First-principles data

[the Bethe-Salpeter equation (on r2SCAN's bands)] Ca4GeSeS4 (#79), gap: G0W0: splitting between the lowest singlet exciton and the first bright exciton = 0.000 meV, offset above S1 of the lowest singlet exciton that is not optically dark = 0.000 meV
[the Bethe-Salpeter equation (on r2SCAN's bands)] SnCa2Sr2S5 (#5), gap: G0W0: splitting between the lowest singlet exciton and the first bright exciton = 0.000 meV, offset above S1 of the lowest singlet exciton that is not optically dark = 0.000 meV
[the Bethe-Salpeter equation (on r2SCAN's bands)] SnCa2Sr3S6 (#1), gap: G0W0: splitting between the lowest singlet exciton and the first bright exciton = 0.000 meV, offset above S1 of the lowest singlet exciton that is not optically dark = 0.000 meV